Simulation summary

- an isolated pair of neutral Ge atoms, lowest electronic state found, spin-unrestricted: scalar-relativistic r2SCAN expectation value of S² (0.6 Å apart) 0.00, expectation value of S² (0.7 Å apart) 2.00, expectation value of S² (0.8 Å apart) 0.00, expectation value of S² (0.9 Å apart) 0.00, expectation value of S² (1 Å apart) 0.00, expectation value of S² (1.1 Å apart) 0.00
- isolated system of one neutral beryllium atom and one neutral silicon atom, spin-polarized (unrestricted), lowest state found: scalar-relativistic r2SCAN expectation value of S² (2 Å apart) 2.21
- isolated system of one neutral carbon atom and one neutral argon atom, spin-polarized (unrestricted), lowest state found: scalar-relativistic r2SCAN expectation value of S² (0.8 Å apart) 2.01, expectation value of S² (0.9 Å apart) 2.01, expectation value of S² (1 Å apart) 2.01, expectation value of S² (1.1 Å apart) 2.01, expectation value of S² (1.2 Å apart) 2.01, expectation value of S² (1.3 Å apart) 2.02
- isolated system of one neutral sulfur atom and one neutral iridium atom, spin-polarized (unrestricted), lowest state found: scalar-relativistic r2SCAN expectation value of S² (0.7 Å apart) 0.76, expectation value of S² (0.8 Å apart) 0.75, expectation value of S² (0.9 Å apart) 3.76, expectation value of S² (1 Å apart) 3.76, expectation value of S² (1.1 Å apart) 3.76, expectation value of S² (1.2 Å apart) 0.76
- an isolated pair of neutral Kr and Sn atoms, lowest electronic state found, spin-unrestricted: scalar-relativistic r2SCAN expectation value of S² (2.2 Å apart) 2.01, expectation value of S² (2.4 Å apart) 2.01, expectation value of S² (2.6 Å apart) 2.01, expectation value of S² (2.8 Å apart) 2.01, expectation value of S² (3 Å apart) 2.01, expectation value of S² (3.25 Å apart) 2.01
- isolated system of one neutral nickel atom and one neutral hafnium atom, spin-polarized (unrestricted), lowest state found: scalar-relativistic r2SCAN expectation value of S² (1.3 Å apart) 2.23, expectation value of S² (1.4 Å apart) 2.05, expectation value of S² (1.5 Å apart) 2.02, expectation value of S² (1.6 Å apart) 2.02, expectation value of S² (1.8 Å apart) 2.03, expectation value of S² (2 Å apart) 0.78
- isolated system of one neutral boron atom and one neutral zinc atom, spin-polarized (unrestricted), lowest state found: scalar-relativistic r2SCAN expectation value of S² (0.1 Å apart) 0.76, expectation value of S² (0.125 Å apart) 0.76, expectation value of S² (0.15 Å apart) 0.76, expectation value of S² (0.2 Å apart) 0.76, expectation value of S² (0.25 Å apart) 0.76, expectation value of S² (0.3 Å apart) 0.76
- isolated system of one neutral iron atom and one neutral barium atom, spin-polarized (unrestricted), lowest state found: scalar-relativistic r2SCAN expectation value of S² (1.3 Å apart) 0.00, expectation value of S² (1.4 Å apart) 0.00, expectation value of S² (1.5 Å apart) 0.00, expectation value of S² (1.6 Å apart) 0.00, expectation value of S² (1.8 Å apart) 2.05, expectation value of S² (2 Å apart) 2.19
- isolated system of one neutral vanadium atom and one neutral gold atom, spin-polarized (unrestricted), lowest state found: scalar-relativistic r2SCAN expectation value of S² (0.7 Å apart) 6.02, expectation value of S² (0.8 Å apart) 6.02, expectation value of S² (0.9 Å apart) 6.03, expectation value of S² (1 Å apart) 6.03, expectation value of S² (1.1 Å apart) 6.03, expectation value of S² (1.2 Å apart) 6.03
- an isolated pair of neutral Li and B atoms, lowest electronic state found, spin-unrestricted: scalar-relativistic r2SCAN expectation value of S² (0.05 Å apart) 2.01, expectation value of S² (0.07 Å apart) 2.01, expectation value of S² (0.1 Å apart) 2.01, expectation value of S² (0.125 Å apart) 2.01, expectation value of S² (0.15 Å apart) 2.01, expectation value of S² (0.2 Å apart) 2.01
- an isolated pair of neutral Rb and Tl atoms, lowest electronic state found, spin-unrestricted: scalar-relativistic r2SCAN expectation value of S² (1.4 Å apart) 2.01, expectation value of S² (1.5 Å apart) 2.01, expectation value of S² (1.6 Å apart) 2.01, expectation value of S² (1.8 Å apart) 2.01, expectation value of S² (2 Å apart) 2.01, expectation value of S² (2.2 Å apart) 2.01
- isolated system of one neutral chromium atom and one neutral arsenic atom, spin-polarized (unrestricted), lowest state found: scalar-relativistic r2SCAN expectation value of S² (2 Å apart) 4.71, expectation value of S² (2.2 Å apart) 5.14
- isolated system of one neutral magnesium atom and one neutral selenium atom, spin-polarized (unrestricted), lowest state found: scalar-relativistic r2SCAN expectation value of S² (1.8 Å apart) 0.00, expectation value of S² (2 Å apart) 0.00, expectation value of S² (2.2 Å apart) 0.00
- isolated system of one neutral hydrogen atom and one neutral rhodium atom, spin-polarized (unrestricted), lowest state found: scalar-relativistic r2SCAN expectation value of S² (0.25 Å apart) 0.00, expectation value of S² (0.3 Å apart) 2.00, expectation value of S² (0.35 Å apart) 2.00, expectation value of S² (0.4 Å apart) 2.00, expectation value of S² (0.45 Å apart) 2.00, expectation value of S² (0.5 Å apart) 2.00
- isolated system of one neutral lithium atom and one neutral platinum atom, spin-polarized (unrestricted), lowest state found: scalar-relativistic r2SCAN expectation value of S² (1.5 Å apart) 0.75, expectation value of S² (1.6 Å apart) 0.76, expectation value of S² (1.8 Å apart) 0.76
- an isolated pair of neutral Na and Sr atoms, lowest electronic state found, spin-unrestricted: scalar-relativistic r2SCAN expectation value of S² (1.1 Å apart) 0.83, expectation value of S² (1.2 Å apart) 0.83, expectation value of S² (1.3 Å apart) 0.83, expectation value of S² (1.4 Å apart) 0.93, expectation value of S² (1.5 Å apart) 0.91, expectation value of S² (1.6 Å apart) 0.90
- an isolated pair of neutral Be and Ni atoms, lowest electronic state found, spin-unrestricted: scalar-relativistic r2SCAN expectation value of S² (0.8 Å apart) 0.00, expectation value of S² (0.9 Å apart) 0.00, expectation value of S² (1 Å apart) 0.00, expectation value of S² (1.1 Å apart) 0.00, expectation value of S² (1.2 Å apart) 0.00, expectation value of S² (1.3 Å apart) 0.00
- an isolated pair of neutral Mo and Ag atoms, lowest electronic state found, spin-unrestricted: scalar-relativistic r2SCAN expectation value of S² (2.2 Å apart) 8.85, expectation value of S² (2.4 Å apart) 8.89
- isolated system of one neutral titanium atom and one neutral tin atom, spin-polarized (unrestricted), lowest state found: scalar-relativistic r2SCAN expectation value of S² (1.2 Å apart) 2.15, expectation value of S² (1.3 Å apart) 2.14, expectation value of S² (1.4 Å apart) 2.08, expectation value of S² (1.5 Å apart) 2.06, expectation value of S² (1.6 Å apart) 2.07, expectation value of S² (1.8 Å apart) 2.14
- isolated system of one neutral fluorine atom and one neutral manganese atom, spin-polarized (unrestricted), lowest state found: scalar-relativistic r2SCAN expectation value of S² (0.125 Å apart) 2.08, expectation value of S² (0.15 Å apart) 2.36, expectation value of S² (0.2 Å apart) 2.01, expectation value of S² (0.25 Å apart) 2.03, expectation value of S² (0.3 Å apart) 2.07, expectation value of S² (0.35 Å apart) 2.10
- isolated system of one neutral lithium atom and one neutral palladium atom, spin-polarized (unrestricted), lowest state found: scalar-relativistic r2SCAN expectation value of S² (1.4 Å apart) 0.76, expectation value of S² (1.5 Å apart) 0.76, expectation value of S² (1.6 Å apart) 0.77, expectation value of S² (1.8 Å apart) 0.77
- an isolated pair of neutral Zn and In atoms, lowest electronic state found, spin-unrestricted: scalar-relativistic r2SCAN expectation value of S² (2.2 Å apart) 0.76, expectation value of S² (2.4 Å apart) 0.76, expectation value of S² (2.6 Å apart) 0.76
- isolated system of one neutral selenium atom and one neutral zirconium atom, spin-polarized (unrestricted), lowest state found: scalar-relativistic r2SCAN expectation value of S² (0.7 Å apart) 0.00, expectation value of S² (0.8 Å apart) 0.00, expectation value of S² (0.9 Å apart) 0.00, expectation value of S² (1 Å apart) 0.00, expectation value of S² (1.1 Å apart) 2.00, expectation value of S² (1.2 Å apart) 6.01
- an isolated pair of neutral F and Xe atoms, lowest electronic state found, spin-unrestricted: scalar-relativistic r2SCAN expectation value of S² (0.2 Å apart) 3.75, expectation value of S² (0.25 Å apart) 3.75, expectation value of S² (0.3 Å apart) 0.75, expectation value of S² (0.35 Å apart) 0.75, expectation value of S² (0.4 Å apart) 0.75, expectation value of S² (0.45 Å apart) 0.76
- isolated system of one neutral lithium atom and one neutral yttrium atom, spin-polarized (unrestricted), lowest state found: scalar-relativistic r2SCAN expectation value of S² (0.35 Å apart) 6.01, expectation value of S² (0.4 Å apart) 6.01, expectation value of S² (0.45 Å apart) 2.01, expectation value of S² (0.5 Å apart) 2.01, expectation value of S² (0.6 Å apart) 2.02, expectation value of S² (0.7 Å apart) 2.02
- an isolated pair of neutral He and Ge atoms, lowest electronic state found, spin-unrestricted: scalar-relativistic r2SCAN expectation value of S² (0.3 Å apart) 2.01, expectation value of S² (0.35 Å apart) 2.01, expectation value of S² (0.4 Å apart) 2.01, expectation value of S² (0.45 Å apart) 2.01, expectation value of S² (0.5 Å apart) 2.01, expectation value of S² (0.6 Å apart) 2.01
- an isolated pair of neutral Co and Pb atoms, lowest electronic state found, spin-unrestricted: scalar-relativistic r2SCAN expectation value of S² (0.35 Å apart) 3.76, expectation value of S² (0.4 Å apart) 3.76, expectation value of S² (0.45 Å apart) 0.76, expectation value of S² (0.5 Å apart) 0.76, expectation value of S² (0.6 Å apart) 0.76, expectation value of S² (0.7 Å apart) 0.76
- isolated system of one neutral beryllium atom and one neutral copper atom, spin-polarized (unrestricted), lowest state found: scalar-relativistic r2SCAN expectation value of S² (0.35 Å apart) 3.75, expectation value of S² (0.4 Å apart) 3.75, expectation value of S² (0.45 Å apart) 3.75, expectation value of S² (0.5 Å apart) 3.75, expectation value of S² (0.6 Å apart) 3.75, expectation value of S² (0.7 Å apart) 0.76
- isolated system of one neutral antimony atom and one neutral xenon atom, spin-polarized (unrestricted), lowest state found: scalar-relativistic r2SCAN expectation value of S² (0.8 Å apart) 3.77, expectation value of S² (0.9 Å apart) 3.76, expectation value of S² (1 Å apart) 0.76, expectation value of S² (1.1 Å apart) 0.76, expectation value of S² (1.2 Å apart) 0.76, expectation value of S² (1.3 Å apart) 0.76
- an isolated pair of neutral Sc and Te atoms, lowest electronic state found, spin-unrestricted: scalar-relativistic r2SCAN expectation value of S² (1.2 Å apart) 3.76, expectation value of S² (1.3 Å apart) 3.76, expectation value of S² (1.4 Å apart) 0.98, expectation value of S² (1.5 Å apart) 3.76, expectation value of S² (1.6 Å apart) 0.75, expectation value of S² (1.8 Å apart) 0.76
- an isolated pair of neutral Ti and Ba atoms, lowest electronic state found, spin-unrestricted: scalar-relativistic r2SCAN expectation value of S² (0.7 Å apart) 0.00, expectation value of S² (0.8 Å apart) 0.00, expectation value of S² (0.9 Å apart) 0.00, expectation value of S² (1 Å apart) 2.02, expectation value of S² (1.1 Å apart) 2.01, expectation value of S² (1.2 Å apart) 6.01
- isolated system of one neutral scandium atom and one neutral cesium atom, spin-polarized (unrestricted), lowest state found: scalar-relativistic r2SCAN expectation value of S² (2 Å apart) 2.03, expectation value of S² (2.2 Å apart) 2.02, expectation value of S² (2.4 Å apart) 2.03, expectation value of S² (2.6 Å apart) 2.07, expectation value of S² (2.8 Å apart) 2.11, expectation value of S² (3 Å apart) 2.15